TiCsSe2 in C2/c, No. 15, (100) biaxial strain, ε_∥ = -3%, ε_⊥ = 0 by HSE06 hybrid DFT (remark: doubtful) → hole mass (harmonic mean over directions) 4.335 m_e
Kr in Im-3m, No. 229 by GLLB-SC (remark: doubtful) → hole mass (harmonic mean over directions) 3.607 m_e
CsBrCl6 in C2/m by GGA-PBEsol → hole mass (harmonic mean over directions) 1.160 m_e
BiCd2PS6 in Cmc2_1, No. 36 by DFT-LDA (remark: doubtful) → hole mass (harmonic mean over directions) 0.938 m_e
chalcopyrite AlAgS2, applied [110]–[001] shear of +1.5% by PBEsol+D3(BJ) (remark: doubtful) → hole mass (harmonic mean over directions) 1.198 m_e
PbNiLuLi in F-43m, No. 216 by GGA-PBEsol → hole mass (harmonic mean over directions) 0.241 m_e
Ca4Zn2As2BiSb in Cm, No. 8 by GGA-PBEsol → hole mass (harmonic mean over directions) 0.260 m_e
BiCd2AcO6 in R3, No. 146, (0001) plane strained biaxially by -1.2% by GGA-PBEsol (remark: doubtful) → hole mass (harmonic mean over directions) 2.571 m_e
SrH2F4 in Fddd, No. 70 by EV93 (remark: doubtful) → hole mass (harmonic mean over directions) 5.113 m_e
Hg2BeMgTe4 in P3m1, No. 156 by GGA-PBEsol (remark: doubtful: the gap is so narrow that the bands may be inverted) → hole mass (harmonic mean over directions) 0.091 m_e
C4H4I2ZnN2 in Imma, at 3 GPa by rVV10 → hole mass (harmonic mean over directions) 0.492 m_e
NaNbO3 in P4mm by r2SCAN meta-GGA (remark: doubtful) → hole mass (harmonic mean over directions) 1.581 m_e